DFT results

According to r2SCAN meta-GGA, La2PdPtZn4 [Amm2] has a field gradient Vzz (Pt) of 39.8 ×10²¹ V/m² and a field gradient's asymmetry (Pt) of 0.12.
At the r2SCAN + spin-orbit coupling level, Cs2KCrBr6 [No. 225] shows an orbital moments (spins along [1 1 −1], Br) of 0.002 μB and an orbital moments (spins along [1 −1 0], Br) of 0.002 μB.